Computed values

Formula  Symmetry  Method  Magnetic moment [μB/atom]
Sn5Mn3Br16  Cm  r2SCAN+U+rVV10  0.21
PdMnAs  P21/m  r²SCAN  0.00
C6HN2OS4  Fdd2  r2SCAN+rVV10  0.07
CeRu2B2  Fddd  r²SCAN  0.00
PuAg2K2Te4  C2/m  r2SCAN+rVV10  0.00
Zn2LaCa6  C2/m  r²SCAN  0.00
In2Rh4NiFe  P4/mmm  r²SCAN  0.79
CuCa2Rb3Cl9  C2/m  r2SCAN+rVV10  0.07